Calculated properties

LDA run on PdPtSn2S8 (space group P-1) finished: E_mix (ref. PdSnS4 and PtSnS4, both C2/m) = 0.208 meV atom⁻¹